DFT results

Ni2CuAl3 (P-3m1); HSE12s; lowest zone-centre optic mode frequency (negative when imaginary) 123.8 cm⁻¹
Mg$_2$Y (#227); rev-vdW-DF2+U (remark: doubtful); D(E) averaged from about 0.2 eV below to about 0.2 eV above E$_F$ 1.108 states/eV per atom